Relaxed structures from a DFT study of Me-amd adsorbed on Co/Si-terminated CoSi2(110)

They can include metastable forms and reference structures, such as a clean host or a free molecule. Learned potentials proposed many of the starting structures, and made any amorphous part.

A slab (C4Co30H9N2Si60), relaxed in rev-vdW-DF2 with the first 54 atoms held:
105
Lattice="11.3475 0 0 -3.7825 10.6985 0 0 0 25" pbc="T T F"
Co 0 0 6
Si 6.935 0.446 6
Si 9.456 1.337 6
Co 5.043 1.783 6
Si 0.63 2.229 6
Si 3.152 3.12 6
Co -1.261 3.566 6
Si 5.674 4.012 6
Si 8.195 4.904 6
Co 3.783 5.349 6
Si -0.63 5.795 6
Si 1.891 6.687 6
Co -2.522 7.132 6
Si 4.413 7.578 6
Si 6.935 8.47 6
Co 2.522 8.915 6
Si -1.891 9.361 6
Si 0.63 10.253 6
Si 1.261 0.446 7.891
Co 8.195 0.892 7.891
Si 3.783 1.337 7.891
Si 6.304 2.229 7.891
Co 1.891 2.675 7.891
Si 8.826 3.12 7.891
Si 0 4.012 7.891
Co 6.935 4.458 7.891
Si 2.522 4.904 7.891
Si 5.043 5.795 7.891
Co 0.63 6.241 7.891
Si 7.565 6.687 7.891
Si -1.261 7.578 7.891
Co 5.674 8.024 7.891
Si 1.261 8.47 7.891
Si 3.782 9.361 7.891
Co -0.63 9.807 7.891
Si 6.304 10.253 7.891
Co 0 0 9.783
Si 6.935 0.446 9.783
Si 9.456 1.337 9.783
Co 5.043 1.783 9.783
Si 0.63 2.229 9.783
Si 3.152 3.12 9.783
Co -1.261 3.566 9.783
Si 5.674 4.012 9.783
Si 8.195 4.904 9.783
Co 3.783 5.349 9.783
Si -0.63 5.795 9.783
Si 1.891 6.687 9.783
Co -2.522 7.132 9.783
Si 4.413 7.578 9.783
Si 6.935 8.47 9.783
Co 2.522 8.915 9.783
Si -1.891 9.361 9.783
Si 0.63 10.253 9.783
Co 8.186 0.892 11.642
Co 1.904 2.684 11.626
Co 6.943 4.452 11.608
Co -0.636 9.816 11.611
Si 1.256 0.461 11.7
Si 3.795 1.346 11.689
Si 6.289 2.224 11.688
Si 8.834 3.12 11.705
Si -0.012 3.973 11.695
Si 2.577 4.862 11.692
Si 5.047 5.778 11.705
Co 0.631 6.226 11.71
Si 7.59 6.666 11.694
Si -1.272 7.6 11.687
Co 5.678 8.015 11.721
Si 1.259 8.502 11.694
Si 3.751 9.392 11.666
Si 6.318 10.277 11.69
Si 1.924 6.65 13.39
Si 6.92 0.412 13.535
Si 9.406 1.294 13.533
Co 5.034 1.787 13.549
Si 5.733 3.979 13.522
Si -0.736 5.721 13.46
Si 4.448 7.737 13.54
Si 7.044 8.552 13.471
Si 0.582 10.271 13.54
Co 0.014 0.063 13.575
Si 0.722 2.291 13.58
Si 3.12 3.127 13.564
Co 10.081 3.515 13.589
Si 8.139 4.868 13.579
Co -2.51 7.134 13.557
Co 2.531 8.885 13.622
Si -1.832 9.393 13.577
Co 3.799 5.374 13.7
N 2.049 7.339 15.042
N 4.434 6.701 15.073
C 3.1 6.32 15.358
H 6.475 6.676 15.563
H 0.289 8.298 15.629
C 5.509 6.513 16.057
C 1.088 7.704 16.09
H 1.834 4.992 16.463
H 5.501 5.495 16.467
H 3.558 4.645 16.631
C 2.824 5.457 16.561
H 0.63 6.819 16.559
H 5.389 7.247 16.871
H 1.581 8.317 16.861
H 2.847 6.041 17.499

A slab (C4Co30H9N2Si60), relaxed in rev-vdW-DF2 with the first 54 atoms held:
105
Lattice="11.3475 0 0 -3.7825 10.6985 0 0 0 25" pbc="T T F"
Co 0 0 6
Si 6.935 0.446 6
Si 9.456 1.337 6
Co 5.043 1.783 6
Si 0.63 2.229 6
Si 3.152 3.12 6
Co -1.261 3.566 6
Si 5.674 4.012 6
Si 8.195 4.904 6
Co 3.783 5.349 6
Si -0.63 5.795 6
Si 1.891 6.687 6
Co -2.522 7.132 6
Si 4.413 7.578 6
Si 6.935 8.47 6
Co 2.522 8.915 6
Si -1.891 9.361 6
Si 0.63 10.253 6
Si 1.261 0.446 7.891
Co 8.195 0.892 7.891
Si 3.783 1.337 7.891
Si 6.304 2.229 7.891
Co 1.891 2.675 7.891
Si 8.826 3.12 7.891
Si 0 4.012 7.891
Co 6.935 4.458 7.891
Si 2.522 4.904 7.891
Si 5.043 5.795 7.891
Co 0.63 6.241 7.891
Si 7.565 6.687 7.891
Si -1.261 7.578 7.891
Co 5.674 8.024 7.891
Si 1.261 8.47 7.891
Si 3.782 9.361 7.891
Co -0.63 9.807 7.891
Si 6.304 10.253 7.891
Co 0 0 9.783
Si 6.935 0.446 9.783
Si 9.456 1.337 9.783
Co 5.043 1.783 9.783
Si 0.63 2.229 9.783
Si 3.152 3.12 9.783
Co -1.261 3.566 9.783
Si 5.674 4.012 9.783
Si 8.195 4.904 9.783
Co 3.783 5.349 9.783
Si -0.63 5.795 9.783
Si 1.891 6.687 9.783
Co -2.522 7.132 9.783
Si 4.413 7.578 9.783
Si 6.935 8.47 9.783
Co 2.522 8.915 9.783
Si -1.891 9.361 9.783
Si 0.63 10.253 9.783
Co 1.876 2.692 11.603
Co 6.92 4.465 11.608
Co 0.669 6.22 11.608
Co -0.64 9.812 11.619
Si 1.264 0.463 11.675
Co 8.199 0.913 11.663
Si 3.773 1.351 11.684
Si 6.282 2.238 11.69
Si 8.829 3.157 11.702
Si -0.015 4.019 11.704
Si 7.591 6.661 11.694
Si -1.231 7.56 11.681
Si 1.242 8.459 11.657
Si 3.775 9.381 11.69
Si 6.301 10.259 11.684
Si 2.578 4.908 11.76
Si 5.012 5.764 11.755
Co 5.648 8.006 11.792
Si 7.144 8.497 13.404
Co 0.039 0.025 13.529
Si 6.849 0.449 13.495
Si 9.522 1.392 13.489
Si 3.028 3.049 13.543
Si 5.78 4.003 13.547
Co 2.447 8.925 13.49
Si 0.586 10.29 13.545
Co 4.997 1.834 13.563
Si 0.65 2.282 13.576
Co -1.269 3.637 13.576
Si 8.118 4.883 13.576
Si -0.473 5.827 13.594
Si 1.852 6.68 13.569
Co -2.435 7.077 13.556
Si 4.302 7.52 13.619
Si -1.824 9.36 13.572
Co 3.816 5.267 13.73
H 5.201 9.698 15.16
N 4.695 7.683 15.399
N 4.051 5.483 15.657
C 5.066 8.978 15.976
H 4.174 3.437 16.106
C 4.424 6.624 16.208
H 2.624 4.193 16.523
C 3.715 4.349 16.516
H 6.018 8.919 16.527
H 4.276 9.376 16.633
H 4.064 4.469 17.549
C 4.529 6.785 17.704
H 4.791 7.804 17.993
H 5.3 6.112 18.109
H 3.575 6.529 18.186

A slab (C4Co30H9N2Si60), relaxed in rev-vdW-DF2 with the first 54 atoms held:
105
Lattice="11.3475 0 0 -3.7825 10.6985 0 0 0 25" pbc="T T F"
Co 0 0 6
Si 6.935 0.446 6
Si 9.456 1.337 6
Co 5.043 1.783 6
Si 0.63 2.229 6
Si 3.152 3.12 6
Co -1.261 3.566 6
Si 5.674 4.012 6
Si 8.195 4.904 6
Co 3.783 5.349 6
Si -0.63 5.795 6
Si 1.891 6.687 6
Co -2.522 7.132 6
Si 4.413 7.578 6
Si 6.935 8.47 6
Co 2.522 8.915 6
Si -1.891 9.361 6
Si 0.63 10.253 6
Si 1.261 0.446 7.891
Co 8.195 0.892 7.891
Si 3.783 1.337 7.891
Si 6.304 2.229 7.891
Co 1.891 2.675 7.891
Si 8.826 3.12 7.891
Si 0 4.012 7.891
Co 6.935 4.458 7.891
Si 2.522 4.904 7.891
Si 5.043 5.795 7.891
Co 0.63 6.241 7.891
Si 7.565 6.687 7.891
Si -1.261 7.578 7.891
Co 5.674 8.024 7.891
Si 1.261 8.47 7.891
Si 3.782 9.361 7.891
Co -0.63 9.807 7.891
Si 6.304 10.253 7.891
Co 0 0 9.783
Si 6.935 0.446 9.783
Si 9.456 1.337 9.783
Co 5.043 1.783 9.783
Si 0.63 2.229 9.783
Si 3.152 3.12 9.783
Co -1.261 3.566 9.783
Si 5.674 4.012 9.783
Si 8.195 4.904 9.783
Co 3.783 5.349 9.783
Si -0.63 5.795 9.783
Si 1.891 6.687 9.783
Co -2.522 7.132 9.783
Si 4.413 7.578 9.783
Si 6.935 8.47 9.783
Co 2.522 8.915 9.783
Si -1.891 9.361 9.783
Si 0.63 10.253 9.783
Co 8.181 0.907 11.603
Co 1.876 2.681 11.608
Co 6.973 4.437 11.608
Co 5.665 8.028 11.619
Si 1.239 0.453 11.691
Si 3.786 1.374 11.704
Si 6.289 2.236 11.705
Si 2.548 4.876 11.694
Si 5.073 5.777 11.681
Si 7.549 6.676 11.658
Si -1.267 7.599 11.689
Si 1.257 8.478 11.683
Si 3.786 9.377 11.675
Co -0.626 9.829 11.66
Si 6.297 10.265 11.684
Si 8.88 3.124 11.76
Si -0.033 3.982 11.758
Co 0.607 6.224 11.787
Si 2.102 6.715 13.398
Si 9.339 1.261 13.538
Si 0.731 2.22 13.546
Co 8.757 7.141 13.492
Si 6.894 8.503 13.543
Co 2.561 8.94 13.529
Si -1.967 9.363 13.501
Si 0.691 10.303 13.493
Co 11.304 0.046 13.564
Si 6.954 0.498 13.575
Co 5.034 1.853 13.577
Si 3.072 3.099 13.579
Si 5.831 4.043 13.593
Si 8.157 4.899 13.573
Co 3.868 5.293 13.555
Si -0.733 5.742 13.621
Si 4.481 7.576 13.574
Co 10.113 3.486 13.729
H 0.038 7.936 15.224
N -0.258 5.872 15.385
N -0.989 3.7 15.654
C 0.105 7.156 15.991
H 9.045 2.16 16.178
C -0.482 4.796 16.186
H 1.139 7.154 16.374
H -0.592 1.782 16.466
C 9.997 2.583 16.526
H -0.59 7.429 16.801
H 9.87 2.883 17.574
C -0.136 4.898 17.65
H 0.633 5.657 17.819
H 0.246 3.942 18.024
H -1.018 5.173 18.251

A slab (C4Co30H9N2Si60), relaxed in rev-vdW-DF2 with the first 54 atoms held:
105
Lattice="11.3475 0 0 -3.7825 10.6985 0 0 0 25" pbc="T T F"
Co 0 0 6
Si 6.935 0.446 6
Si 9.456 1.337 6
Co 5.043 1.783 6
Si 0.63 2.229 6
Si 3.152 3.12 6
Co -1.261 3.566 6
Si 5.674 4.012 6
Si 8.195 4.904 6
Co 3.783 5.349 6
Si -0.63 5.795 6
Si 1.891 6.687 6
Co -2.522 7.132 6
Si 4.413 7.578 6
Si 6.935 8.47 6
Co 2.522 8.915 6
Si -1.891 9.361 6
Si 0.63 10.253 6
Si 1.261 0.446 7.891
Co 8.195 0.892 7.891
Si 3.783 1.337 7.891
Si 6.304 2.229 7.891
Co 1.891 2.675 7.891
Si 8.826 3.12 7.891
Si 0 4.012 7.891
Co 6.935 4.458 7.891
Si 2.522 4.904 7.891
Si 5.043 5.795 7.891
Co 0.63 6.241 7.891
Si 7.565 6.687 7.891
Si -1.261 7.578 7.891
Co 5.674 8.024 7.891
Si 1.261 8.47 7.891
Si 3.782 9.361 7.891
Co -0.63 9.807 7.891
Si 6.304 10.253 7.891
Co 0 0 9.783
Si 6.935 0.446 9.783
Si 9.456 1.337 9.783
Co 5.043 1.783 9.783
Si 0.63 2.229 9.783
Si 3.152 3.12 9.783
Co -1.261 3.566 9.783
Si 5.674 4.012 9.783
Si 8.195 4.904 9.783
Co 3.783 5.349 9.783
Si -0.63 5.795 9.783
Si 1.891 6.687 9.783
Co -2.522 7.132 9.783
Si 4.413 7.578 9.783
Si 6.935 8.47 9.783
Co 2.522 8.915 9.783
Si -1.891 9.361 9.783
Si 0.63 10.253 9.783
Co 8.197 0.886 11.612
Co 6.943 4.483 11.622
Co 5.674 8.021 11.602
Co -0.634 9.797 11.616
Si 1.252 0.43 11.686
Si 3.813 1.32 11.702
Si 6.307 2.241 11.687
Co 1.904 2.659 11.661
Si 8.806 3.112 11.655
Si 0.001 3.992 11.691
Si 2.527 4.89 11.683
Si 5.051 5.802 11.683
Si 1.258 8.494 11.691
Si 3.785 9.358 11.686
Si 6.312 10.252 11.688
Co 0.598 6.233 11.786
Si 7.603 6.711 11.754
Si -1.307 7.584 11.754
Si 2.064 6.771 13.402
Si 0.568 2.187 13.494
Si 3.225 3.13 13.482
Co 10.027 3.509 13.494
Co 3.833 5.356 13.537
Si 6.817 8.463 13.533
Si -1.824 9.442 13.54
Si 7.017 0.487 13.55
Si 9.434 1.277 13.561
Co 5.086 1.769 13.565
Si 5.744 4.014 13.573
Si 8.153 4.875 13.558
Si -0.753 5.764 13.611
Si 4.474 7.619 13.595
Co 2.54 8.969 13.554
Si 0.597 10.239 13.566
Co 7.568 10.651 13.565
Co -2.548 7.208 13.727
H 1.349 4.671 15.171
N -0.354 5.866 15.395
N -2.214 7.211 15.652
C 0.747 5.097 15.982
H 7.807 8.794 16.02
C -1.229 6.523 16.202
C 8.21 7.917 16.541
H 0.382 4.254 16.59
H 1.408 5.739 16.587
H 7.357 7.271 16.812
H -2.648 8.271 17.459
C -1.08 6.427 17.699
H -0.396 5.628 17.994
H -0.69 7.373 18.109
H -2.053 6.238 18.169
